Calculated properties

When the point defect Os_Zn in wurtzite zinc(II) oxide (charge +3, spin 1/2, about Cs symmetry, nucleus: Zn with 3 O at 1.89 to 1.97 Å, 3.11 Å from the atom with the most spin) is calculated with DD-PBE0 on HSE06 geometries (remark: the isotropic part lacks core polarization), the a_iso(⁶⁷Zn) is 13.4 MHz and the Zn-67 anisotropic HFCC A_dip (A∥ = A_iso + 2A_dip) is 0.57 MHz.